Calculated properties

PET-OMAD-S (machine-learned potential) run on La5YSb6 (010) surface in C2/m, No. 12, 20.4 Å thick finished: E_surf = 0.77 J m⁻²